Simulation summary

Cr-Fe-Rh compound Cr3FeRh4 (I4/mmm, #139) by r²SCAN => chromium 3d density of states at the Fermi energy per eV per chromium atom 0.88, iron 3d density of states at the Fermi energy per eV per iron atom 0.63, rhodium 4d density of states at the Fermi energy per eV per rhodium atom 0.72
Fe(H3PO4)2(H2PO4)2 (P-1, #2) by r2SCAN+U+rVV10 shifted to the HSE06 gap => index of refraction at 589 nm for light polarized 35° from the c-axis 1.55, refractive index for 589 nm light polarised at an angle of 23° to the b-axis 1.60, refractive index n at 31° from [100] (λ = 589 nm) 1.62
PdAs2 (palladium diarsenide) (C2/c, #15) by r2SCAN shifted to the HSE06 gap => refractive index n at 3° from [100] (λ = 589 nm) 4.11, b-axis refractive index at 589 nm 4.36, refractive index (589 nm, nearly ⊥ ab plane) 4.82
Cu3Fe(PO4)4 (Pm, #6) by r2SCAN+U => minimum P–O interatomic distance 1.50 Å, minimum Cu–O interatomic distance 1.82 Å, minimum Fe–O interatomic distance 1.93 Å